Computed values

RPBE//rev-vdW-DF2 predicts that *CH2C(O)O + *O → *CHC(O)O + *OH on Rh(100) (remark: not checked against measurements) has a reaction energy (each species adsorbed separately) of -0.10 eV.

rev-vdW-DF2 gives CHCHCCHO(ads) → CHCHCCH(ads) + O(ads) on the Ir(100) surface (remark: not checked against measurements) a reaction energy (each species adsorbed separately) of 0.00 eV.

r2SCAN+rVV10//rev-vdW-DF2 gives AlHI2(ads) → AlHI(ads) + I(ads) on Al/Cu-terminated θ-CuAl2(101) (remark: this method puts whole depositions too far uphill) a reaction energy (each species adsorbed separately) of -0.14 eV.

HSE06-D3(BJ)//r2SCAN+rVV10 gives the etch step (*N)2(*NH)SiF + HCl(g) → (*N)(*NH)SiClF + *NH (HCl breaking the Si-N back bond (to *N)) on a-Si3N4 (NH2 areal density = 4.3 nm⁻², NH areal density = 4.3 nm⁻²) (attack on the 1.78 Å bond of the Si with pre-reaction bonds to F (1.61 Å) and N (1.70, 1.78, 1.82 Å), in a cell of 1.16 nm²) (remark: not checked against measurements; one patch of a glass that a learned potential made; one site of one small amorphous model; the surface is metastable, as it has a lower form) a reaction energy (from the separated reactants to the product, at the best site found) of -1.57 eV.

r2SCAN+rVV10//rev-vdW-DF2 gives CH3CHC* → CH2CHC* + H* on Al/Cu-terminated η2-CuAl(001) (axes b < c < a) (remark: not checked against measurements) a reaction energy (each species adsorbed separately) of 0.22 eV.

rev-vdW-DF2 gives cleavage of AlCl3F* into AlCl3* + F* on a D0₂₃ ZrAl3(110) slab terminated by Al (remark: this method puts whole depositions too far uphill) a reaction energy (each species adsorbed separately) of -0.18 eV.

optB88-vdW//rev-vdW-DF2 predicts that the reaction MoH* + H* → Mo* + H2* on Mo/Si-terminated tetragonal MoSi2(110) (remark: this method puts whole depositions too far uphill) has a reaction energy (each species adsorbed separately) of 0.18 eV.

RPBE//rev-vdW-DF2 predicts that cleavage of hydrogen from surface-bound CH3C(CH3)NCHCHN, with CH3C(CH2)NCHCHN and H both staying adsorbed, on NiAl(100) terminated by aluminum (remark: not checked against measurements) has a reaction energy (each species adsorbed separately) of -0.37 eV.

rev-vdW-DF2 gives the reaction cyclo[C(CH)CHCHCHCH]* → cyclo[CCHCHCHCH]* + CH* on Si-terminated HfSi(210) (axes b < c < a) (remark: not checked against measurements) a reaction energy (each species adsorbed separately) of -0.29 eV.

rev-vdW-DF2 gives breakdown of CH3OH* into CH3* and OH* on an Ru(10-15) surface carrying a preadsorbed O layer of 8.9 atoms per nm² (slab area 1.35 × 10⁻¹⁴ cm² per cell) (remark: not checked against measurements; the layer rearranges into a higher form than its reference, and a lower one may exist; the search may have missed a lower arrangement of the layer) a reaction energy (each species adsorbed separately) of 0.06 eV.

ωB97M-V//r2SCAN+rVV10 predicts that the ligand transfer F* + AlCl(CH3)2 → Cl* + AlF(CH3)2, which hands Cl to a top Ga atom (originally bonded to 3 F and 2 O; already with 2 Cl in place of as many F) on fluorinated β-Ga2O3 (010) surface with an F coverage of 11.6 nm⁻² (periodic surface cell, 1.37 nm² in area) (remark: not checked against measurements; other bonds change too; the ligand ends on another atom; the surface is metastable, as it has a lower form) has a reaction energy (from the most strongly bound state found to the separated products) of 2.27 eV.